ScGaAl2N4 (P4mm) by GGA-PBE → theoretical direct band gap 0.806 eV
zinc blende ZnSe (F-43m) by GW (G0W0@PBE) → theoretical direct band gap 2.364 eV [observed: band gap = 2.58 eV (298 K, direct)]
AlBN2 (R3m) by GGA-PBEsol → theoretical direct band gap 3.824 eV
InGaAlP3 (P3m1), +2.4% uniaxial strain along [0001] by HSE06@PBE → theoretical direct band gap 1.859 eV